First-principles data

DFT-r2SCAN predicts that K2CdPdO4 [P2/m] has an electron occupation of the 2p subshell per oxygen atom of 5.0 and a band center ε_2p − E_VBM of occupied O states of -2.99 eV.
DFT-r2SCAN predicts that intermetallic Pr6Fe13Pb [No. 140] has an electron occupation of the 6p subshell per lead atom of 3.1 and an occupied Pb 6p band centre relative to E_F of -1.74 eV.
r2SCAN+rVV10 gives NbSeS [P-3m1] an electron occupation of the 4d subshell per niobium atom of 4.0, an electron occupation of the 4p subshell per selenium atom of 4.3, an occupied Se 4p band centre relative to E_F of -2.92 eV, an electron occupation of the 3p subshell per sulfur atom of 4.4 and an occupied S 3p band centre relative to E_F of -3.41 eV.
DFT-r2SCAN gives K2NaCa2TiSi7O19(OH) [P-1] an electron occupation of the 3p subshell per potassium atom of 6.0, a band center ε_3p − E_VBM of occupied K states of -11.46 eV, an electron occupation of the 3d subshell per titanium atom of 1.9, a band center ε_3d − E_VBM of occupied Ti states of -2.59 eV, an electron occupation of the 1s subshell per hydrogen atom of 0.3 and a band center ε_1s − E_VBM of occupied H states of -6.72 eV.
DFT-r2SCAN gives ordered Sc2CTe0.5S0.5 [No. 187] an electron occupation of the 3d subshell per scandium atom of 1.7, an occupied Sc 3d band centre relative to E_F of -2.97 eV, an electron occupation of the 2p subshell per carbon atom of 3.6, an occupied C 2p band centre relative to E_F of -2.13 eV, an electron occupation of the 5s subshell per tellurium atom of 1.7 and an occupied Te 5s band centre relative to E_F of -11.93 eV.
DFT-r2SCAN gives BaRhCuSb2 (barium rhodium copper antimonide) [No. 129] an electron occupation of the 5p subshell per barium atom of 6.0, an occupied Ba 5p band centre relative to E_F of -13.35 eV, an electron occupation of the 4d subshell per rhodium atom of 8.5, an occupied Rh 4d band centre relative to E_F of -2.44 eV, an electron occupation of the 3d subshell per copper atom of 9.8 and an occupied Cu 3d band centre relative to E_F of -2.78 eV.
r2SCAN+rVV10 predicts that AgSe2 [C2/m] has an electron occupation of the 4d subshell per silver atom of 9.7, an occupied Ag 4d band centre relative to E_F of -4.48 eV, an electron occupation of the 4p subshell per selenium atom of 4.3 and an occupied Se 4p band centre relative to E_F of -3.41 eV.
r2SCAN+rVV10 gives intermetallic Ba2Rh3Bi5 [No. 72] an electron occupation of the 6p subshell per bismuth atom of 3.5 and an occupied Bi 6p band centre relative to E_F of -3.18 eV.